G0W0@ωB97X-D3(BJ)//ωB97X-D3(BJ) gives gaseous Al(SiH3)Cl2 (name: dichloro(silyl)aluminium) (remark: not checked against measurements) an ionisation energy of occupied level 8, counted from the highest, degenerate levels grouped of 18.3 eV and an ionisation energy of occupied level 9, counted from the highest, degenerate levels grouped of 25.1 eV.
DFT (r2SCAN) predicts that the recoil ejection of ZnCl from the surface of clean amorphous InGaZnO4 after replacing O with 2 Cl at 0.9 nm⁻² (kick along the outward surface normal applied to ZnCl as a unit, bridging ligands included, 2 Zn-O, 1 Zn-Cl and 1 Cl-Zn surface bonds, Zn 1.37 Å beneath the topmost atom, 1.16 nm² supercell, T = 0 K) (remark: a learned potential made the glass) has an average QTAIM charge of the Cl atoms directly bonded to it before the impulse of -0.61 e, an average QTAIM charge of the O atoms directly bonded to it before the impulse of -1.27 e and an average QTAIM charge of the Zn atoms directly bonded to it before the impulse of 1.26 e.
hybrid DFT (HSE06) gives oxygen vacancy near the a-La2O3/a-HfO2 interface (layer: amorphous HfO2, distance from interface 1: 2.3 Å, bonded atoms: 3 Hf, Fermi level: VBM of a-La2O3, reference: O2 molecules) (remark: one site in one model; not converged with the cell's size; a lower structure may be missing; not checked against measurements) a defect formation energy E_f for q = +2 of -1.18 eV.
HSE06 ΔSCF on r2SCAN+rVV10 geometries gives a Si atom (bonded to 4 C) of intact adsorbed SiMe4 on bare β-Si3N4(0001) (coverage 0.67 per nm²) (remark: its lab check passed, but had no case like this; the surface is metastable, as it has a lower form; at best metastable, as a reacted form is lower) a Si 2p3/2 core ionization energy (relative to the vacuum level of the surface with no adsorbate, calibrated using one experimental peak) of 106.70 eV and an EB(Si 2p3/2) − EB(substrate Si 2p3/2) of -0.11 eV.